Calculated properties

Si₅Ge₃C₂ (Cm, no. 8)
functional: PET-OMAD-S (machine-learned potential)
bulk modulus B: 108 GPa

Ir₂ZnGa (Cmmm, no. 65)
functional: SevenNet-0 (machine-learned potential)
C44: 56.97 GPa
Hill-averaged Poisson ratio: 0.421
vL (polycrystal): 4.245 km/s
polycrystalline shear wave velocity: 1.568 km/s
Debye temperature derived from elastic moduli: 218.9 K